crystal & symmetry & system & functional & remark & result \\
\hline
monoclinic Bi2GeO5 & #8 & chlorine-for-oxygen substitution (site 3 of 4), 1 in 20 & DFT-PBEsol & - & unit cell dimension a 7.886 angstrom; b lattice parameter 8.038 angstrom; cell length c 5.849 angstrom; average distance from the dopant site to its nearest neighbor 2.184 angstrom; relative change in volume per atom 5.920 % \\
CsCl-type RhIn & #221 & nickel-for-rhodium substitution, 6.25% Ni & DFT-r2SCAN & - & unit cell dimension a 3.200 angstrom; average distance from the impurity site to the 8 nearest atoms 2.747 angstrom; relative change in volume per atom -0.352 % \\
rhombohedral In7P4As3 & #160 & ruthenium-for-indium substitution (site 1 of 7), 1 in 21 & DFT-r2SCAN & - & unit cell dimension a 4.227 angstrom; cell length c 72.11 angstrom; average distance from the impurity site to the 4 nearest atoms 2.341 angstrom; relative change in volume per atom -1.167 % \\
monoclinic ordered Ge0.75Si0.25O2 & #5 & - & DFT-r2SCAN & - & unit cell dimension a 7.052 angstrom; b lattice parameter 7.040 angstrom; cell length c 7.021 angstrom \\
monoclinic Ba2SiO2S2 & #11 & arsenic-for-sulfur substitution (5-fold site), 1 in 8 & DFT-HSE06 & - & unit cell dimension a 6.621 angstrom; b lattice parameter 6.157 angstrom; cell length c 8.122 angstrom; average distance from the dopant site to its nearest neighbor 2.317 angstrom; relative change in volume per atom 1.042 % \\
trigonal W3VS7Se & #156 & tellurium-for-selenium substitution, 1 in 4 & r2SCAN+D3(BJ) & - & unit cell dimension a 3.191 angstrom; cell length c 24.83 angstrom; average distance from the impurity site to the 3 nearest atoms 2.698 angstrom; relative change in volume per atom 0.803 % \\
trigonal BaNbP2O8 & #164 & - & DFT-r2SCAN & - & unit cell dimension a 5.251 angstrom; cell length c 7.422 angstrom \\
stannite-type Cu2HgGeTe4 & - & thallium-for-mercury substitution, 1 in 4 & DFT-r2SCAN & - & unit cell dimension a 6.238 angstrom; cell length c 11.95 angstrom; average distance from the impurity site to the 4 nearest atoms 2.981 angstrom; relative change in volume per atom 1.343 % \\
monoclinic ordered Sr4.5Ca0.5Si3 & #12 & barium-for-strontium substitution (4-fold site), 1 in 18 & DFT-r2SCAN & - & unit cell dimension a 11.37 angstrom; b lattice parameter 15.86 angstrom; cell length c 8.042 angstrom; average distance from the impurity site to the 4 nearest atoms 3.355 angstrom; relative change in volume per atom 0.623 % \\
monoclinic Pd2Cu3 & #12 & nickel-for-palladium substitution, 1 in 12 & DFT-r2SCAN & - & unit cell dimension a 8.215 angstrom; b lattice parameter 3.730 angstrom; cell length c 5.821 angstrom; average distance from the impurity site to the 12 nearest atoms 2.583 angstrom; relative change in volume per atom -1.216 % \\
tetragonal LaAu4 & #139 & - & DFT-r2SCAN & - & unit cell dimension a 6.652 angstrom; cell length c 4.914 angstrom; density 14.16 g/cc; average distance from each atom to its closest neighbor 2.775 angstrom; minimum distance between any two atoms 2.679 angstrom \\
Ca4PbTe5 & I4/mmm & - & DFT-HSE06 & - & unit cell dimension a 4.534 angstrom; cell length c 32.09 angstrom; density 5.062 g/cc; average distance from each atom to its closest neighbor 3.192 angstrom; minimum distance between any two atoms 3.180 angstrom \\
orthorhombic ZrSnS3Se & #31 & gallium-for-tin substitution, 1 in 4 & r2SCAN+D3(BJ) & - & unit cell dimension a 3.642 angstrom; b lattice parameter 6.548 angstrom; cell length c 11.88 angstrom; average distance from the impurity site to the 6 nearest atoms 2.604 angstrom; relative change in volume per atom -1.921 % \\
In4Ga3Te6Se & P-1 & - & DFT-r2SCAN & - & unit cell dimension a 4.307 angstrom; b lattice parameter 9.478 angstrom; cell length c 10.43 angstrom \\
triclinic SrZrP2O8 & #2 & - & DFT-r2SCAN & - & unit cell dimension a 5.143 angstrom; b lattice parameter 7.754 angstrom; cell length c 7.910 angstrom \\
trigonal GaAlBP3 & #156 & beryllium-for-boron substitution (site 1 of 2), 1 in 6 & DFT-r2SCAN & - & unit cell dimension a 3.647 angstrom; cell length c 18.39 angstrom; average distance from the impurity site to the 4 nearest atoms 2.284 angstrom; relative change in volume per atom 1.128 % \\
tetragonal Y4InSe3 & #139 & - & DFT-r2SCAN & - & unit cell dimension a 5.891 angstrom; cell length c 11.79 angstrom; density 5.742 g/cc; average distance from each atom to its closest neighbor 2.935 angstrom; minimum distance between any two atoms 2.917 angstrom \\
MoO3-II & - & chromium-for-molybdenum substitution, 1 in 8 & r2SCAN+rVV10 & - & unit cell dimension a 3.921 angstrom; b lattice parameter 3.639 angstrom; cell length c 7.051 angstrom; average distance from the impurity site to the 4 nearest atoms 1.714 angstrom; relative change in volume per atom -0.962 % \\
1T-SnS2 & - & silicon-for-tin substitution, 16.7% Si & r2SCAN+rVV10 & - & unit cell dimension a 3.599 angstrom; cell length c 5.970 angstrom; average distance from the impurity site to the 6 nearest atoms 2.361 angstrom; relative change in volume per atom -3.245 % \\
rhombohedral CoPt & #160 & nickel-for-cobalt substitution (site 3 of 4), 6.25% Ni & DFT-PBEsol & - & unit cell dimension a 2.661 angstrom; cell length c 51.24 angstrom; average distance from the impurity site to the 12 nearest atoms 2.558 angstrom; relative change in volume per atom 0.028 % \\
triclinic PdTe4 & #2 & - & rVV10 & - & unit cell dimension a 5.535 angstrom; b lattice parameter 7.109 angstrom; cell length c 7.538 angstrom \\
V3Ag2SbS6 & P-62m & - & DFT-r2SCAN & - & unit cell dimension a 5.481 angstrom; cell length c 8.116 angstrom \\
trigonal V2CrS4Se2 & #156 & bromine-for-selenium substitution (site 2 of 2), 1 in 8 & r2SCAN+rVV10 & doubtful: the cells may be in different spin or electronic states, so their differences needn't come from the stated change & unit cell dimension a 3.243 angstrom; cell length c 19.12 angstrom; average distance from the impurity site to the 3 nearest atoms 2.593 angstrom; relative change in volume per atom 4.043 % \\
orthorhombic BaAgCuSe2 & #67 & - & DFT-HSE06 & - & unit cell dimension a 6.038 angstrom; b lattice parameter 14.19 angstrom; cell length c 5.760 angstrom; density 6.281 g/cc; average distance from each atom to its closest neighbor 2.604 angstrom; avg. NN distance (Se) 2.296 angstrom \\